Computed values

* Na(100) deposited on Rb2CaH4(001): r2SCAN+rVV10 (remark: this method failed a lab check: work of separation) interface separation energy 0.202 J/m²
* Pt(111) deposited on Li(110), fit 4: r2SCAN+rVV10 interface separation energy 3.40 J/m², d_min (film–substrate) 2.48 Å, work function difference (Pt minus Li) 2.55 eV
* Pd(100) deposited on ScS(100): r2SCAN+rVV10 interface separation energy 2.82 J/m², d_min (film–substrate) 2.33 Å, work function difference (Pd minus ScS) 2.47 eV
* R32 Ni3S2(10-11) on F-43m AlP(110): r2SCAN+rVV10 (remark: this method failed a lab check: work of separation) interface separation energy 0.934 J/m²
* YScO3(001) deposited on KZnF3(110): r2SCAN+rVV10 interface separation energy 2.22 J/m², d_min (film–substrate) 1.93 Å, interfacial dipole energy -0.344 eV
* anatase-structured TiO2(001) covered by Rh(001): r2SCAN+rVV10 with HSE06 band edges n-type barrier height 0.649 eV [expt.: Rh on TiO2 (rutile): Schottky barrier for electrons = 0.6 eV (n-type, in air)]
* Pt(100) deposited on B6O(10-11), fit 2: r2SCAN+rVV10 (remark: this method failed a lab check: work of separation) interface separation energy 3.80 J/m²
* Si(111) deposited on Ge(111): r2SCAN+rVV10 d_min (film–substrate) 2.40 Å